Simulation summary

an optimally tuned hybrid (PBE-based, with a spin-orbit correction) gives Cu2ZnSiSeS3 in P1 a calculated energy difference ΔEg between the smallest direct and fundamental band gaps using the optimally tuned (OT) hybrid of 0.00 eV.
an optimally tuned hybrid (PBE-based, with a spin-orbit correction) gives Ba3SrNb2O9 in P63/m a calculated energy difference ΔEg between the smallest direct and fundamental band gaps using the optimally tuned (OT) hybrid of 0.02 eV.
an optimally tuned hybrid (PBE-based, with a spin-orbit correction) predicts that Ca3GeN3 in R-3 has a calculated energy difference ΔEg between the smallest direct and fundamental band gaps using the optimally tuned (OT) hybrid of 0.39 eV.
an optimally tuned hybrid (PBE-based, with a spin-orbit correction) predicts that Mg2HgZnSe4 in I-42m has a calculated energy difference ΔEg between the smallest direct and fundamental band gaps using the optimally tuned (OT) hybrid of 0.00 eV.